According to r2SCAN with a full core hole, an O atom (of a hydroxyl; neighbours In at 2.11 Å (which has 5 O), In at 2.25 Å (5 O), In at 2.31 Å (6 O); H at 0.989 Å; 0.99 Å from the defect) at interstitial H (charge +1; as a hydroxyl; nearest metals In at 2.5 Å, In at 2.6 Å, Ga at 2.6 Å, In at 2.6 Å and In at 2.7 Å) in non-crystalline In-Ga oxide of metal composition In:Ga = 2:1 (broadening of 1 eV, energy axis shifted so the ZnO peak matches experiment) (remark: not checked against measurements; a learned potential made the glass) has a σ_peak (O K-edge absorption, 1st of 3 peaks) of 1.10 Mb, an oxygen K-edge photoabsorption cross section at peak 2 of 3 of 1.48 Mb and a σ_peak (O K-edge XAS, peak 3 of 3) of 0.82 Mb. According to LAK with a full core hole on r2SCAN geometries, an O atom (of a hydroxyl; neighbours Ga at 1.88 Å (which has 4 O), In at 2.15 Å (6 O); H at 0.988 Å; 0.99 Å from the defect) at interstitial H (charge +1; as a hydroxyl; nearest metals Ga at 2.4 Å, In at 2.5 Å, Ga at 2.5 Å, Ga at 2.8 Å and Ga at 3.0 Å) in a-In–Ga–Zn–O with cation ratio In:Ga:Zn = 2:3:1 (broadening of 1 eV, energy axis shifted so the ZnO peak matches experiment) (remark: not checked against measurements; a learned potential made the glass; includes a lasting rearrangement of the glass) has an O K-edge peak absorption cross section (single peak) of 1.26 Mb. According to LAK with a full core hole on r2SCAN geometries, an O atom (neighbours Ga at 1.91 Å (which has 4 O), Zn at 2.00 Å (4 O), Zn at 2.00 Å (4 O), Zn at 2.04 Å (4 O)) in non-crystalline Ga-Zn oxide of metal composition Ga:Zn = 1:2 (no defects, quench #5, broadening = 1 eV, energy calibrated to expt. ZnO peak) (remark: not checked against measurements; a learned potential made the glass) has a σ_peak (O K-edge absorption, 1st of 2 peaks) of 1.15 Mb and an oxygen K-edge photoabsorption cross section at peak 2 of 2 of 0.89 Mb. At the LAK with a full core hole on r2SCAN geometries level, an O atom (neighbours Ga at 1.81 Å (which has 4 O), Zn at 1.91 Å (4 O), Zn at 1.94 Å (4 O)) in non-crystalline Ga-Zn oxide of metal composition Ga:Zn = 2:1 (no defects, quench #1, broadening = 1 eV, energy calibrated to expt. ZnO peak) (remark: not checked against measurements; a learned potential made the glass) shows a σ_peak (O K-edge absorption, 1st of 3 peaks) of 1.02 Mb, an oxygen K-edge photoabsorption cross section at peak 2 of 3 of 0.91 Mb and a σ_peak (O K-edge XAS, peak 3 of 3) of 0.38 Mb. According to LAK with a full core hole on r2SCAN geometries, an O atom (of a hydroxyl; neighbours Ga at 1.92 Å (which has 4 O), Zn at 2.17 Å (4 O), In at 2.19 Å (6 O); H at 0.989 Å; 0.99 Å from the defect) at interstitial H (charge +1; as a hydroxyl; nearest metals Ga at 2.4 Å, Zn at 2.6 Å, Ga at 2.6 Å, In at 2.7 Å and In at 2.7 Å) in InGaZnO4 quenched into the amorphous state at 270 K ps⁻¹ (broadening of 1 eV, energy axis shifted so the ZnO peak matches experiment) (remark: not checked against measurements; a learned potential made the glass) has a σ_peak (O K-edge absorption, 1st of 4 peaks) of 1.09 Mb, an oxygen K-edge photoabsorption cross section at peak 2 of 4 of 1.05 Mb, a σ_peak (O K-edge XAS, peak 3 of 4) of 0.96 Mb and a peak absorption cross section σ_peak at the oxygen K edge (4th peak out of 4) of 0.96 Mb. At the r2SCAN with a full core hole level, an O atom (neighbours Ga at 1.83 Å (which has 5 O), Ga at 1.85 Å (5 O), In at 2.35 Å (7 O)) in a-In–Ga–Zn–O with cation ratio In:Ga:Zn = 1:4:1 (no defects, quench #5, broadening = 1 eV, energy calibrated to expt. ZnO peak) (remark: not checked against measurements; a learned potential made the glass) shows a σ_peak (O K-edge absorption, 1st of 4 peaks) of 0.90 Mb, an oxygen K-edge photoabsorption cross section at peak 2 of 4 of 0.99 Mb, a σ_peak (O K-edge XAS, peak 3 of 4) of 0.89 Mb and a peak absorption cross section σ_peak at the oxygen K edge (4th peak out of 4) of 0.38 Mb. At the r2SCAN with a full core hole level, an O atom (neighbours Ga at 1.83 Å (which has 4 O), Ga at 1.88 Å (4 O), Zn at 2.03 Å (4 O)) in a-In–Ga–Zn–O with cation ratio In:Ga:Zn = 1:3:2 (no defects, quench #6, broadening = 1 eV, energy calibrated to expt. ZnO peak) (remark: not checked against measurements; a learned potential made the glass) shows a σ_peak (O K-edge absorption, 1st of 2 peaks) of 1.28 Mb and an oxygen K-edge photoabsorption cross section at peak 2 of 2 of 1.24 Mb. According to r2SCAN with half a core hole, an O atom (neighbours Ga at 1.89 Å (which has 4 O), Zn at 2.00 Å (4 O), Zn at 2.03 Å (4 O), Zn at 2.11 Å (5 O)) in amorphous Ga-Zn oxide (Ga:Zn = 1:5) (defect-free, quenched sample 3, 1 eV broadening, energy scale calibrated to ZnO's measured peak) (remark: not checked against measurements; a learned potential made the glass) has a σ_peak (O K-edge absorption, 1st of 2 peaks) of 1.37 Mb and an oxygen K-edge photoabsorption cross section at peak 2 of 2 of 0.67 Mb.